{"compound": "LaPdIn", "space_group": "P-62m", "method": "r2SCAN meta-GGA", "cell volume per atom [Å3/atom]": 24.2}
{"compound": "MnIr3Ga2", "space_group": "#71", "system": "(110)-oriented surface", "method": "r2SCAN meta-GGA", "specific surface energy [J/m^2]": 2.14}
{"compound": "ScMoO5", "space_group": "#15", "method": "r²SCAN+U", "remark": "the magnetic order is undecided", "largest local moment [μB]": 0.81, "magnetisation μ_0M [T]": 0.10, "energy gain of the FM state over the most stable alternative spin configuration [meV per magnetic atom]": 0.0}
{"compound": "MgHgO2", "space_group": "R-3m", "method": "the study of doping limits (r²SCAN, against HSE06's band edges)", "lowest Fermi level attainable by p-type doping, referenced to the VBM [eV]": -0.07, "CBM energy minus n-type Fermi-level pinning energy [eV]": -0.50}
{"compound": "PbSn3Nb4O12F4", "space_group": "#2", "system": "(100)-oriented surface", "method": "r²SCAN+rVV10", "IP [eV]": 6.62}
{"compound": "Ba2As2O7", "space_group": "P-1", "method": "HSE06 with spin-orbit coupling where it matters, over all directions", "effective mass of electrons [mₑ]": 0.49}
{"compound": "SrAl2O4", "space_group": "P21", "method": "DD-r²SCANH with spin-orbit coupling", "smallest vertical gap relative to the band gap E_g, both from DD-r2SCANH [eV]": 0.09}
{"compound": "Ba3Si6O9N4", "space_group": "#143", "method": "r2SCAN meta-GGA", "net magnetization [μB per atom]": 0.00}
{"compound": "Ag2BeSiO4", "space_group": "#122", "method": "r2SCAN meta-GGA", "net magnetization [μB per atom]": 0.00}
{"compound": "CrTiSbO6", "space_group": "Cmm2", "method": "r²SCAN+U", "net magnetization [μB per atom]": 0.00}
{"compound": "Tl2SiSe3", "space_group": "#2", "method": "r²SCAN+rVV10", "modulus of elasticity in shear [GPa]": 9, "tensile modulus [GPa]": 24}
{"compound": "Hf2B3", "space_group": "#63", "method": "r2SCAN meta-GGA", "theoretical energy gap [eV]": 0.00}